Task: estimate the r2SCAN meta-GGA result for N on O's site next to Zn on In's site in bixbyite In2O3 [Ia-3] (charge +4, C1 symmetry, local vibrational mode: the 2nd highest of 4 found about its light atoms, mainly a stretch of O-N) (remark: the defect has a further local mode, which wasn't calculated).
Answer: share of the mode's kinetic energy (on the defect's N) 0.63, share of the mode's kinetic energy (on an O 1.25 Å from the defect's N, the higher in share of 2 such) 0.30, share of the mode's kinetic energy (on an O 1.25 Å from the defect's N, the lower in share of 2 such) 0.06 and angle of the motion from a ⟨110⟩ direction (for the defect's N) 17 degrees

Task: estimate the r2SCAN meta-GGA result for a pair made of an Al-on-Y substitution and a Ge-on-Y substitution in cubic O₃Y₂ (charge +1, C1 symmetry, local vibrational mode: the only one found about its light atoms, mostly of atoms other than the defect's Al) (remark: may lie within the host's longitudinal optical band).
Answer: share of the mode's kinetic energy (on an O 1.99 Å from the defect's Al) 0.03 and share of the mode's kinetic energy (on the defect's Al) 0.03

Q: What does r2SCAN meta-GGA give for C on P's site next to P on In's site in zinc-blende InP [F-43m] (charge +1, C3v symmetry, local vibrational mode: the 3rd highest of 8 found about its light atoms) (remark: further local modes may be missing; may lie within the host's longitudinal optical band)?
A: The share of the mode's kinetic energy (on the defect's P) is 0.29, the share of the mode's kinetic energy (on a P 2.33 Å from the defect's P, the highest in share of 3 such) is 0.11, the share of the mode's kinetic energy (on a P 2.33 Å from the defect's P, the 2nd highest in share of 3 such) is 0.10, the share of the mode's kinetic energy (on a P 2.33 Å from the defect's P, the 3rd highest in share of 3 such) is 0.10, the share of the mode's kinetic energy (on the defect's C) is 0.07 and the angle of the motion from a ⟨111⟩ direction (for the defect's P) is 2 degrees.

Task: estimate the r2SCAN meta-GGA result for a pair made of a Cl-on-Te substitution and an In-on-Cd substitution in CdTe (charge 0, C3v symmetry, local vibrational mode: the only one, 2-fold degenerate) (remark: may lie within the host's longitudinal optical band).
Answer: share of the mode's kinetic energy (on the defect's Cl) 0.21, share of the mode's kinetic energy (on a nearby Te, the highest in share of 3 such) 0.11, share of the mode's kinetic energy (on a nearby Te, the 2nd highest in share of 3 such) 0.10, share of the mode's kinetic energy (on a nearby Te, the 3rd highest in share of 3 such) 0.10, share of the mode's kinetic energy (on a Cd 2.75 Å from the defect's Cl, the highest in share of 3 such) 0.10 and share of the mode's kinetic energy (on a Cd 2.75 Å from the defect's Cl, the 2nd highest in share of 3 such) 0.10

Q: What does r2SCAN meta-GGA give for As on B's site next to C on As's site in cubic BAs [F-43m] (charge -1, C3v symmetry, local vibrational mode: the highest of 4, 2-fold degenerate) (remark: the cell may be too small; may depend on the cell's size and k-points)?
A: The share of the mode's kinetic energy (on the defect's C) is 0.59, the share of the mode's kinetic energy (on a B 1.64 Å from the defect's C, the highest in share of 3 such) is 0.13, the share of the mode's kinetic energy (on a B 1.64 Å from the defect's C, the 2nd highest in share of 3 such) is 0.13 and the share of the mode's kinetic energy (on a B 1.64 Å from the defect's C, the 3rd highest in share of 3 such) is 0.13.

Task: estimate the r2SCAN meta-GGA result for a pair made of a Li-on-Mg substitution and interstitial H in MgO (charge 0, Cs symmetry, local vibrational mode: the 2nd highest of 2, a bend or wag of H across its bond to O).
Answer: share of the mode's kinetic energy (on the defect's H) 0.91, share of the mode's kinetic energy (on the defect's Li) 0.05 and angle of the motion from a ⟨110⟩ direction (for the defect's H) 20 degrees

Task: estimate the r2SCAN meta-GGA result for a pair made of an Al-on-Ga substitution and a Si-on-Ga substitution in beta-Ga₂O₃ (charge +1, at a 6-fold site of Ga and a 4-fold site of Ga, Cs symmetry, local vibrational mode: the highest of 4, mainly a stretch of O-Si).
Answer: share of the mode's kinetic energy (on an O 1.65 Å from the defect's Si) 0.43, share of the mode's kinetic energy (on the defect's Si) 0.36 and share of the mode's kinetic energy (on an O 1.66 Å from the defect's Si) 0.08

Q: What does r2SCAN meta-GGA give for a pair made of an As-on-Ge substitution and interstitial H in argutite (GeO₂) (charge 0, C1 symmetry, local vibrational mode: the 2nd highest of 2, a bend or wag of H across its bond to O)?
A: The share of the mode's kinetic energy (on the defect's H) is 0.95, the share of the mode's kinetic energy (on an O 0.98 Å from the defect's H) is 0.04 and the angle of the motion from the c axis (for the defect's H) is 76 degrees.